Calculated properties

Within r2SCAN, an In atom occupying a Ni lattice site in NiTl2OsO6 (#225) (1 in 4) (remark: not the ground state) is found to have an a-axis lattice constant of 7.991 Å, a mean distance between the dopant and its 6 nearest neighbours of 2.128 Å and a volume change per atom of 2.527 %.

D019 MoCo3 (#194) was studied in vdW-DF-C09, where its mean density of states in a window of roughly ±0.4 eV centred on EF equals 0.990 states/eV per atom, its spin polarization near the Fermi level equals -1.55 % and its maximum local spin moment equals 0.275 μ_B.

Within PET-OMat-S (machine-learned potential), Cl substituting for Te (next to 2 Hg and 2 Zn) in Hg2Zn2SeTe3 (P-4m2) (1 in 12) is found to have an energy of substitution of -0.7 eV.

The neutral Te self-interstitial in Ti2Pt2Se5Te3 (#156) (36-atom cell) was studied in MGGAC, where its mean density of states in a window of roughly ±0.4 eV centred on EF equals 0.314 states/eV per atom, its spin polarization near the Fermi level equals 11.25 %, its net spin magnetization integrated over the cell equals 0.685 μ_B and its maximum local spin moment equals 0.555 μ_B.

A (010) slab of La5IrGa2 (#55) (6.0 Å film) was studied in HSE06, where its calculated energy band gap equals 0.0 eV.

Within PET-OMAD-S (machine-learned potential), a Sn atom occupying an In lattice site in Co4InSe8 (#216) (1 in 4) is found to have an energy of substitution of 0.3 eV.

A Sn atom occupying a Nb lattice site in monoclinic yttrium niobate (1 in 4) was studied in MACE-MPA-0 (machine-learned potential), where its energy of substitution equals 5.3 eV.

A (110) slab of TiFe2Ga (#225) (6.1 Å film) was studied in LDA, where its WF equals 4.8 eV.

Within MACE-MPA-0 (machine-learned potential), TaNb2Ge6 (#21) is found to have a bulk modulus of 183 GPa.

Ta3Ti2C5 (#166) was studied in r2SCAN, where its formation energy equals -0.9 eV/atom.

Neutral Ta on the Zr site in Hf2Zr2TaSe10 (#164) (45-atom cell) was studied in r2SCAN+SOC, where its mean density of states in a window of roughly ±0.4 eV centred on EF equals 0.276 states/eV per atom.

A (11-20) slab of KPtO6I (#149) (10.4 Å film) was studied in HSE06, where its average nearest-neighbour interatomic distance equals 1.943 Å, its slab thickness d between the centres of the outermost atoms equals 10.26 Å and its minimum interatomic distance equals 1.753 Å.

Pt3Cu2 (#164) was studied in PBEsol, where its calculated energy band gap equals 0.0 eV.

Within HSE06, the (100) surface of TiSiSb (P4/nmm) (7.2 Å film) is found to have a WF of 4.3 eV.

A (11-20) slab of LaInAl (#187) (11.9 Å film) was studied in PBEsol, where its WF equals 3.9 eV.

Within r2SCAN, Ta2Nb2Se3S3 (Pm) is found to have a cell volume per atom of 19 Å^3/atom.

Within PET-OMat-S+D3(BJ) (machine-learned potential), Ca3Hf2TiIr3Ga3 (#44) is found to have a bulk modulus of 129 GPa.

Within r2SCAN, a neutral H vacancy defect (6-fold site) in Fr2MgH4 (#139) (35-atom cell, from the pure elements) is found to have a formation energy E_f of 1.2 eV.

Within r2SCAN+SOC, a (11-20) slab of IrRh2Pt (#166) (6.8 Å film) (remark: doubtful: it includes the strain energy of another functional's geometry) is found to have a surface energy σ of 2.6 J/m^2.

Ac2FeN3 (#71) was studied in HISS, where its calculated widest DOS gap near the Fermi level EF equals 0.862 eV, its calculated HOMO-LUMO gap equals 0.862 eV and its maximum local spin moment equals 2.806 μ_B.

A Ni atom occupying a Co lattice site (site 1 of 3) in UCo3 (#12) (1 in 27) was studied in rVV10, where its mean density of states in a window of roughly ±0.4 eV centred on EF equals 1.642 states/eV per atom.

MgZnTe2 (#31) was studied in PET-OMAD-S+D3(BJ) (machine-learned potential), where its formation energy equals -0.5 eV/atom.

A F atom occupying an O lattice site in Nb6O (#12) (1 in 4) was studied in r2SCAN, where its energy of substitution equals 2.2 eV.

Within HSE03, a (100) slab of Ga3Al2As5 (#119) (6.0 Å film) is found to have an electron affinity of 4.7 eV.

Within HSE06, As substituting for Se (site 2 of 2) in Zn4SSe3 (P-4m2) (1 in 12) is found to have a calculated widest DOS gap near the Fermi level EF of 1.819 eV, a calculated HOMO-LUMO gap of 0.000 eV and a maximum local spin moment of 0.275 μ_B.

Within HSEsol, the (100) surface of AgCuHgSiS4 (I-4) (8.3 Å film) is found to have an electron affinity of 5.7 eV.

A sheet of CuO2 (R-3m) (4 layers) was studied in r2SCAN+D3(BJ), where its calculated energy band gap equals 0.0 eV.

A (001) slab of anticotunnite magnesium silicide (16.0 Å film) was studied in EV93, where its mean density of states in a window of roughly ±0.2 eV centred on EF equals 0.184 states/eV per atom.

A (11-20) slab of La6Co2Pd (#162) (13.9 Å film) was studied in PBEsol, where its surface energy σ equals 0.9 J/m^2.

A (110) slab of Ag4CuZn5 (#123) (8.3 Å film) was studied in PBEsol (remark: doubtful), where its mean density of states in a window of roughly ±0.2 eV centred on EF equals 0.219 states/eV per atom.

A Cd atom occupying an Al lattice site (site 2 of 4) in Al2TeSe (#156) (1 in 16) was studied in DD-PBE0 (remark: doubtful), where its net spin magnetization integrated over the cell equals 0.500 μ_B and its maximum local spin moment equals 0.041 μ_B.

A (110) slab of ScHfCu (#107) (11.1 Å film) was studied in MS-B86bl, where its mean density of states in a window of roughly ±0.2 eV centred on EF equals 1.032 states/eV per atom.